{"formula": "InSnBi", "case": "slab cut parallel to the (100) plane, approx. thickness 9 Å, Hg instead of the outermost In", "xc": "DFT (PBEsol)", "E_vac − E_F [eV]": 4.10}
{"formula": "Hf3TiP4", "sg": "P3m1", "case": "(11-20) face, 9.0 Å thick layer", "xc": "r2SCAN+SOC", "E_vac − E_F [eV]": 4.02}
{"formula": "Hf4RuRh3", "sg": "I4/mmm", "case": "(100) face, 11.3 Å thick layer", "xc": "hybrid DFT (HSE06)", "E_vac − E_F [eV]": 4.28}
{"formula": "Hf5NbRu4", "sg": "P4/mmm", "case": "(101) face, 12.6 Å thick layer", "xc": "DFT (PBEsol)", "E_vac − E_F [eV]": 3.88}